Calculations on CuSnAsTe (space group R3m) with r2SCAN+SOC yield a ΔEf of -0.14 eV atom⁻¹.
With MS1, we obtain for Nb₄CN (space group Cmmm) (in the unit cell of Hf₄CN) an average DOS within approximately ±0.2 eV of the Fermi level of 0.729 states/eV per atom.
Calculations on Ti2TaMoSi4 (space group Pmm2) with r2SCAN yield an average DOS within approximately ±0.2 eV of the Fermi level of 0.460 states/eV per atom.
With MS2, we obtain for InSr₂SbO₆ (space group C2/m) (remark: doubtful: it includes the strain energy of another functional's geometry) a ΔEf of -2.38 eV atom⁻¹.
With r2SCAN, we obtain for titanium selenide (Ti₂Se₃) (space group R3̄c) (+0.5% (0001) biaxial strain) a strain perpendicular to the (0001) plane of -0.382 %.
Calculations on SiSbTe₃ (space group P2₁/m) with HSE12+SOC (remark: doubtful) yield an average DOS within approximately ±0.2 eV of the Fermi level of 0.355 states/eV per atom.
Calculations on BiRbCl₃F (space group Cm) with SCAN0 yield a calculated smallest direct gap of 5.374 eV.
With PBEsol, we obtain for Nb₆GePt (space group Pm3̄) a V/N of 16.8 Å³ per atom.
With PBEsol+SOC, we obtain for Ru₂Ni₃Ag intermetallic (space group P4/mmm) an average DOS within approximately ±0.2 eV of the Fermi level of 1.323 states/eV per atom.
With PBEsol, we obtain for Ga5AlP2As4 (space group R3) (+2.4% uniaxial strain along [1-100]) a V/N of 22.1 Å³ per atom.
Calculations on WSnCu₆Se₄S₄ (space group Imm2) with PET-MAD-S 1.6 (machine-learned potential) yield a V/N of 21.0 Å³ per atom.
With PBEsol, we obtain for eta-Sn₄Au (space group Ccce) (uniaxial strain ∥ [100]: +1.6%) (remark: doubtful) an elastic strain energy of 0.912 meV atom⁻¹.